First-principles data

Sr2ZrTiO6 (P4/mmm) | PW91 (remark: doubtful: it includes the strain energy of another functional's geometry) | formation enthalpy -3.36 eV per atom
O2SnZn (C2/m) | SevenNet-l3i5 (machine-learned potential) (remark: doubtful: it includes the strain energy of another functional's geometry) | formation enthalpy -1.13 eV per atom
Ta2C (Pbcn) | WC | formation enthalpy -0.66 eV per atom [experimental value: Ta2C (P-3m1): formation enthalpy = -51 kcal/mol (298 K)]
InBSeF4 (F-43m) | DFT-PBEsol | formation enthalpy -1.92 eV per atom